Computed values

PtSe₂, sheet by HSE06 -> electron affinity χ 4.18 eV
Ca2Au3InGa4 in P-4m2, Al substituting for In, 1 in 4 by MACE-MPA-0 (machine-learned potential) -> energy of substitution -0.35 eV
orthorhombic InLaO₃ in Pnma, substitutional Ca impurity at the La site, 1-in-8 replacement by PBEsol -> energy of substitution 3.62 eV
Cr₄TaSc in F4̄3m by LDA -> density of states within about 0.4 eV of the Fermi energy 0.669 states/eV per atom